Compound & Case & Theory & Remark & Oxygen-17 isotropic hyperfine coupling (HFC) [MHz] & Smallest-magnitude principal value of the ¹⁷O hyperfine tensor [MHz] & ¹⁷O hyperfine coupling A$_{yy}$ (intermediate-magnitude principal value) [MHz] & ¹⁷O hyperfine principal value (largest in magnitude) [MHz] \\
\hline
InGaZnO$_4$ (amorphous) & O atom (neighbours Ga at 1.86 Å (which has 5 O), In at 2.14 Å (5 O), In at 2.17 Å (4 O); 3.58 Å from the defect) at an O vacancy holding one H (charge 0; as H on metal; the missing O was bonded to 1 In, 1 Ga and 1 Zn; nearest metals Ga at 1.8 Å, In at 2.0 Å, Zn at 2.5 Å, Zn at 2.8 Å and Ga at 3.6 Å) & HSE06 on r²SCAN geometries & not checked against measurements; a learned potential made the glass; it may ionize in a larger cell; this form is never the stable one in HSE06 & -70.8 & -58.8 & -58.9 & -94.6 \\